Computed values

* orthorhombic KMnNaO2 (Cccm): hybrid DFT (HSE06) calculated energy gap 2.6 eV
* tetragonal Cl4FK2Ti (P4/mmm): hybrid DFT (HSE06) calculated energy gap 3.0 eV
* La4B6O15 (C2/c): hybrid DFT (HSE06) calculated energy gap 6.5 eV
* orthorhombic C5H4ClNO (Fdd2): hybrid DFT (HSE06) calculated energy gap 4.2 eV
* monoclinic Cl2CrF4 (C2/m): hybrid DFT (HSE06) calculated energy gap 0.0 eV
* monoclinic AlGaS2 (C2/c): hybrid DFT (HSE06) calculated energy gap 2.3 eV
* demicheleite-(Br) (bismuth thiobromide): hybrid DFT (HSE06) calculated energy gap 2.7 eV [lab value: optical gap 1.96 eV (optical absorption)]
* rhombohedral AgCd2IO6 (R3): hybrid DFT (HSE06) calculated energy gap 1.5 eV
* triclinic C22H20N4O6 (P-1): hybrid DFT (HSE06) calculated energy gap 3.3 eV
* orthorhombic Br2Cs2MnO6V2 (Cmm2): hybrid DFT (HSE06) calculated energy gap 3.2 eV
* monoclinic O6Rh2SnTl2 (C2/m): hybrid DFT (HSE06) calculated energy gap 1.9 eV
* trigonal CsF6GaSr (P312): hybrid DFT (HSE06) calculated energy gap 8.0 eV
* orthorhombic C5H7BrO2 (P212121): hybrid DFT (HSE06) calculated energy gap 5.3 eV
* tetragonal Ag5Br8Na (I-4): hybrid DFT (HSE06) calculated energy gap 0.0 eV
* orthorhombic BNO10Pb6 (Pmmn): hybrid DFT (HSE06) calculated energy gap 3.2 eV
* tetragonal BaEuH2I2 (P4mm): hybrid DFT (HSE06) calculated energy gap 2.9 eV
* monoclinic AgCa4Ir (C2/c): DFT (r2SCAN) calculated energy gap 0.0 eV
* orthorhombic CeH5Mn (Cmcm): hybrid DFT (HSE06) calculated energy gap 1.3 eV
* monoclinic Cl8H2PtTl (C2/m): hybrid DFT (HSE06) calculated energy gap 0.8 eV
* monoclinic Pd2Se3 (C2/m): hybrid DFT (HSE06) calculated energy gap 0.0 eV
* monoclinic Sb2Se6SmTl3 (C2/m): hybrid DFT (HSE06) (remark: 4f levels left out) calculated energy gap 1.1 eV
* monoclinic In2Se5 (C2/m): hybrid DFT (HSE06) calculated energy gap 1.5 eV
* monoclinic Al5MgPt6 (C2/m): DFT (r2SCAN) calculated energy gap 0.0 eV
* BaAgAsS4 (I-4): hybrid DFT (HSE06) calculated energy gap 2.6 eV